Computed values

Within r2SCAN+SOC, the (010) surface of AgGa4Al3 (space group C2/m) (4.3 Å film) is found to have a vacuum work function of 4.49 eV.